PBEsol ΔSCF on r2SCAN+rVV10 geometries predicts that a surface O atom (bonded to H, and to N of the adsorbate; accepting an H bond from O, donating an H bond to O; 0.5 Å above the adsorbate-free surface's top heavy atom) beside reacted NH (turned into H2NO (with OH from the slab, on Si)) on OH-terminated α-quartz SiO2(0001) with 9.7 OH nm⁻² as geminal silanols (coverage 0.70 per nm²) (remark: its lab check passed, but had no case like this; other products may be lower) has an O 1s core-electron binding energy (CEBE) from the adsorbate-free substrate's vacuum level on a scale anchored to one measured line of 539.26 eV and an O 1s BE shift from the substrate signal of 1.28 eV.
r2SCAN meta-GGA predicts that H_O (one H on an O site) in amorphous In-Ga-Zn oxide with In:Ga:Zn = 1:1:2 (charge -1, with H bonded to Zn at 1.85 Å, In at 1.95 Å, Zn at 1.99 Å, and 2.56 Å from the nearest O) (remark: a learned potential made the glass; this method's wavenumbers just missed their lab check) has a highest harmonic vibrational frequency of H of 1223 cm⁻¹ and a QB(H) of -0.50 e.
HISS + one-dimensional multiphonon theory with HSE06 coupling predicts that Ag on Zn's site in wurtzite ZnO (P63mc) (net spin 1 μB at charge 0 and 0 μB at charge -1) (remark: depends on where the coupling is taken; such values missed their lab check badly, and real capture can be far faster) has an electron-capture cross section of the 0 charge state at 300 K, direct multiphonon process of 9.5e-19 cm².
r2SCAN meta-GGA gives an O atom (bonded to 2 In and 1 Zn; 1.73 Å from the defect) at interstitial H (charge +1; as a hydroxyl; nearest metals Zn at 2.4 Å, In at 2.7 Å, In at 2.7 Å, Zn at 2.8 Å and In at 2.9 Å) in amorphous indium-zinc oxide (2:1 In:Zn) (remark: such values missed their lab check; a learned potential made the glass; includes a lasting rearrangement of the glass) a C_Q (e²qQ/h) of ¹⁷O of 2.11 MHz and an asymmetry ηQ of the quadrupole coupling tensor of 0.27.
r2SCAN+rVV10 gives a rutile-type TiO2–HfO2 superlattice with (100) interfaces (2 and 2 cation planes in turn, stress-free, space group Pc) (remark: not checked against measurements) an O character of the VBM of 0.99, a Ti character of the CBM of 0.91 and an O character of the CBM of 0.06.
r2SCAN+rVV10//rev-vdW-DF2 predicts that Ti(CH3NCH2) adsorbed on Si-terminated C54-TiSi2(111) (remark: the same calculation in rev-vdW-DF2 missed its lab check) has a reaction energy to form it from solid titanium and gaseous CH4, NH3 and H2 of 1.23 eV.
RPBE//rev-vdW-DF2 predicts that Ti5Si3 (10-11) (P63/mcm, no. 193) (outer planes as cut: Ti2/Si/Ti/TiSi at depths of 0.0/0.6/0.7/1.0 Å) (remark: not checked against measurements) has a surface formation energy (at mid-range chemical potentials) of 2.0 J/m2.
r2SCAN+rVV10 gives Pca2₁ ZrO2 with 3.12% Ca on cation sites, compensated by vacancies on 1.56% of O sites ((111) film at +2% biaxial strain, one quasi-random Zr31CaO63 cell, uniform polarization reversal through the tetragonal structure) (remark: this method missed its lab check; real films switch at far lower fields) an intrinsic coercive field from the maximum slope of the switching path, forward of 5.7 MV/cm and an Ec,int from the path's maximum slope, backward direction of 3.4 MV/cm.
transition-state theory on HSE06-D3(BJ)//r2SCAN+rVV10 gives the reaction MoCl5 → MoCl4* + Cl* at a full inhibitor layer of butanethiol (bound by BuSH + OH* → C4H9S* + H2O; 3.1 per nm²) on amorphous Ta2O5 with 4.7 OH/nm² (1.27 nm² cell, gas at 10 Pa) (remark: not checked against measurements; an unconfirmed saddle; one patch of a glass that a learned potential made; other bonds change too; the product can fall back, so it assumes a further step that takes 1 s; the slab has a lower form; with estimated vibrations) a log10 of net reaction events per site per second at 250 °C, disregarding competing reactions of -0.2, a log10 of net reaction events per site per second at 400 °C, disregarding competing reactions of -2.7 and a log10 of net reaction events per site per second at 550 °C, disregarding competing reactions of -4.6.
r2SCAN meta-GGA predicts that an O-O dimer formed by self-trapped holes (peroxide, defect charge +2) in a-InGaZnO4 at a reduced mass density of 5.53 g/cm³ (charge +2, as a peroxide ion, with O bonded to Zn at 1.94 Å, Zn at 2.12 Å, and O bonded to Zn at 2.01 Å, Zn at 2.08 Å, In at 2.42 Å) (remark: a learned potential made the glass; the holes would rather be in the valence band) has an O–O bond length of 1.506 Å, a harmonic wavenumber of the highest localised defect vibration (host immobilised) of 809 cm⁻¹ and an average Bader charge of those O atoms of -0.70 e.
r2SCAN meta-GGA gives Gd/Nb co-substituted Pca2₁ HfO2 (Gd on 12.5% of cation sites, Nb on 12.5% of cation sites) (stress-free, one quasi-random Hf24Gd4Nb4O64 cell, uniform polarization reversal with the polar and spacer layers swapping roles) (remark: not checked against measurements) a polarization reversal barrier of 38.0 meV per formula unit, an energy of the switched state relative to the initial state, with the dopant sites unchanged of -9.0 meV per formula unit and a half of the polarisation reversal 2P_s along the c-axis of 49.6 μC cm⁻².
ωB97X-D3(BJ) predicts that gaseous Mo(CO)4(OH2)⁺ (doublet, cation of: aquatetracarbonylmolybdenum) has a zero-point energy of 1.586 eV.
CCSD(T)//ωB97X-D3(BJ) predicts that the MoClBr2⁻ + Br dissociation channel of electron attachment to an isolated MoClBr3 molecule (remark: not checked against measurements; some of this molecule's thresholds have a large triples correction) has a 0 K thermochemical limit for the reaction of 0.14 eV.
r2SCAN meta-GGA predicts that a Ga substitutional in diamond cubic Si (in its lowest form at each charge) has a one third of the trace of the isotropic elastic dipole tensor, Tr(P)/3, in the -1 charge state with the Fermi energy at the valence-band edge (positive if the defect expands the lattice) of 1.6 eV.
HSEsol predicts that F on O's site next to Mg on Al's site in α-Al2O3 (R-3c) (in its lowest form at each charge) (remark: not checked against measurements) has a relaxation volume (charge state +1, electron reservoir at the VBM) of 5.7 Å3 and an Ω_rel for q = +1 with EF at the conduction-band minimum of 13.6 Å3.
ωB97M-V//ωB97X-D3(BJ) gives gaseous TeHMe (name: hydrido(methyl)tellurium) a cation relaxation energy (E_relaxed − E_neutral geometry) of -0.01 eV.
r2SCAN+rVV10//rev-vdW-DF2 predicts that the H-elimination step cyclo[CH2CHCHCHCH2CHCHCH]* → cyclo[CCHCH2CHCHCHCH2CH]* + H* on an Rh(111) slab (remark: the same calculation in rev-vdW-DF2 missed its lab check; the slab's lower magnetic state isn't used) has an activation barrier relative to the adsorbed reactant of 0.55 eV.
LAK on r2SCAN geometries gives the threading edge (a-type) dislocation in InN (P63mc) (Burgers vector 1/3⟨11-20⟩, line along [0001], glide plane (1-100), core structure: 5/7 ring, dipole array with cores 19 Å apart) (remark: not checked against measurements; the cell has little or no gap, so it may not be converged) a dislocation line energy (core + elastic) of 1.688 eV/Å.
r2SCAN meta-GGA gives an O atom (bonded to 3 In and 1 Ga; 3.05 Å from the defect) at an O vacancy holding one H (charge +1; as H on metal; the missing O was bonded to 1 In, 1 Ga and 1 Zn; nearest metals Ga at 1.8 Å, In at 2.3 Å, Zn at 2.6 Å, Ga at 3.3 Å and Zn at 3.5 Å) in amorphous In-Ga-Zn oxide (In:Ga:Zn = 2:1:1) (remark: not checked against measurements; a learned potential made the glass; without the cell's charged background, about 0.2 eV higher per unit of positive charge; with the core hole its sign may differ) an initial-state O 1s core-level shift (CLS) from the mean O binding energy in the defect-free film of 0.10 eV and an initial-state ΔBE(O 1s) vs. the same atom without the defect of 0.05 eV.
transition-state theory on optB88-vdW//r2SCAN+rVV10 gives (ethylcyclopentadienyl)(pyrrolyl)ruthenium adsorbed on a full inhibitor layer of acetylacetone (enol) (bound by Hacac → C5H7O2* + ½ H2; 2.5 per nm²), less one molecule per cell, on clean (0001) facet of Ru (1.57 nm² cell) (remark: not checked against measurements; with estimated vibrations) an Arrhenius Ea for molecular desorption at 250 °C of 1.38 eV, a base-10 logarithm of the rate constant for desorption of the intact molecule in s⁻¹ at 150 °C of 1.6, a base-10 logarithm of the rate constant for desorption of the intact molecule in s⁻¹ at 250 °C of 4.8 and a base-10 logarithm of the rate constant for desorption of the intact molecule in s⁻¹ at 350 °C of 6.9.
r2SCAN + harmonic transition-state theory gives an O vacancy near the interface of amorphous Al2O3 on amorphous InGaZnO4 (2.4 Å into the amorphous InGaZnO4 from interface 1, total charge 0, reaction: the O vacancy + H2 → 2 H on its cations) (remark: one path at one site in one model; the H2 is bound to the site; may include a change elsewhere in the stack; only H's modes are counted, with one too many at the saddle; no tunnelling; not checked against measurements) a ratio of reverse rate constants for H and D, kr(H)/kr(D), at 125 °C of 0.7 and a ratio of reverse rate constants for H and D, kr(H)/kr(D), at 400 °C of 0.8.
PBE0-D3(BJ) on r2SCAN+rVV10 geometries predicts that one Ar atom in HfO2 in non-crystalline form (at one cell's bottleneck, in a ring of 5 Hf and 5 O atoms, centred 1.59 Å from the nearest atom of the undisturbed glass, closest contact Ar to O 2.48 Å) (remark: not checked against measurements; a learned potential made the glass; bonds of the glass change; a lower path may be missing) has a permeation barrier (highest point on the lowest-barrier path through the glass, relative to the free gas) of 5.35 eV and a migration barrier from the lowest-energy site to the highest saddle point on the most favorable path through the glass of 3.26 eV.
B3LYP-D4/C-PCM predicts that the third transition state in the aqueous cleavage of the Si-Si bond of SiF-Si across the dimer of a nine-atom cage cut from Si(100) and capped with H (a cluster model of silicon) by HF (3 further explicit waters, etchant at 1 mol/L, associative path; at this point: H transfer) has a d(Si–Si) for the bond to the leaving group of 4.434 Å and an unsigned wavenumber of the imaginary mode of 722 cm⁻¹.
r2SCAN-D4//ωB97X-D3(BJ) gives the gas-phase dissociative ionization e⁻ + GaBr3(PMe3) → GaBr2(PMe3) + Br⁺ + 2 e⁻ (remark: not checked against measurements) a 0 K thermochemical limit for the reaction of 15.62 eV.
r2SCAN+rVV10 predicts that a C dangling bond (three Si back bonds) near the interface of SiO2 with the polar faces of 4H-SiC (0.8 Å into the 4H-SiC from interface 2, the C face, (000-1), of 4H-SiC against SiO2, total charge 0, reaction: C• + H2O → C-OH + H) (remark: one path at one site in one model; not checked against measurements) has an energy barrier from the initial state to the transition state of 2.32 eV, a back-reaction barrier, Eb,rev of 0.70 eV and a reaction energy ΔEr (EFS − EIS) of 1.62 eV.
r2SCAN on r2SCAN+rVV10 geometries predicts that a surface Ga atom (bonded to 3 N, and to O of the adsorbate; level with the adsorbate-free surface's top heavy atom) beside reacted acetic acid (split into C2H3O2 (on Ga) and H (on N)) on pristine GaN (10-10) facet (coverage 1.01 per nm²) (remark: other products may be lower) has a Q_Bader of Ga (ground state) of 1.67 e and a Bader charge of Ga with the core hole (hole charge included) of 2.00 e.
rev-vdW-DF2 with HSE06 band edges predicts that Mo-site In in 3R-MoS2 (with the pure elements as reservoirs) (remark: not checked against measurements) has a defect formation energy E^f for a mid-gap Fermi level of 5.09 eV and a ground-state defect charge for EF − EV = Eg/2 of -1 e.
CCSD(T)//PBE0-D3(BJ) predicts that the gas-phase reaction SiMe3(NC4H8) + NH3 → SiMe3(NH2) + pyrrolidine (NC4H8: pyrrolidino) (remark: not checked against measurements; the barrier from the reactants' complex may be much higher) has a single-step enthalpy barrier at 298 K from separated reactants of 132.2 kJ/mol.
CCSD(T)//ωB97X-D3(BJ) gives the gas-phase dissociative ionization e⁻ + SiH2(OMe2) → SiH(OMe2) + H⁺ + 2 e⁻ (remark: not checked against measurements) a 0 K thermochemical limit for the reaction of 16.91 eV.
RPBE on rescaled PBEsol geometries gives the (7 5 -1) surface of Cu (Fm-3m) (unreconstructed, vicinal to (110)) (remark: not checked against measurements) an electron work function of 4.2 eV.
PBE0-D3(BJ) on r2SCAN+rVV10 geometries gives one He atom in Si3N4 in non-crystalline form (at one cell's lowest site, centred 2.7 Å from the nearest atom of the undisturbed glass, closest contact He to N 2.72 Å) (remark: not checked against measurements; a learned potential made the glass) a solution energy (relative to the free gas, negative if bound) of 0.07 eV.
r2SCAN + Boltzmann transport with a constant mean free path gives Nb3Se4 (P63/m, no. 176) (r2SCAN structure) (remark: not checked against measurements) an orbital contribution to the transverse MR ratio (3-axis avg., B·λ = 100 T·nm) of 1.5 %, an orbital contribution to the transverse MR ratio (3-axis avg., B·λ = 1000 T·nm) of 56 %, a longitudinal orbital MR (three-axis average, field × mean free path = 100 T nm) of 0.82 % and a longitudinal orbital MR (three-axis average, field × mean free path = 1000 T nm) of 28 %.